{"formula": "initially bare amorphous HfO2, after adsorbing 7.5 HBr per nm²", "case": "reaction HBr(g) → HBr(surface, split or whole), 1.20 nm² cell", "xc": "r2SCAN+rVV10", "remark": "not checked against measurements; a rebuilt layer, which a real surface needn't reach; one patch of a glass that a learned potential made", "average reaction energy from zero to this coverage [eV]": -1.37, "mean differential reaction energy over the coverage step from 5.0 per nm² to this coverage [eV]": -0.79}